DFT results

Tb2Tc2O7 [Fd-3m] by r2SCAN meta-GGA (remark: not an altermagnet, but too close in energy to one to be ranked) => maximum spin polarization of the current over all directions 0.00 %, maximum altermagnetic spin splitting 0.00 eV, mean altermagnetic spin-splitting energy ⟨ΔE⟩ 0.000 eV
MnFeF₆ [P2₁/c] by r2SCAN+U (remark: not an altermagnet) => maximum spin polarization of the current over all directions 0.00 %, maximum altermagnetic spin splitting 0.00 eV, mean altermagnetic spin-splitting energy ⟨ΔE⟩ 0.000 eV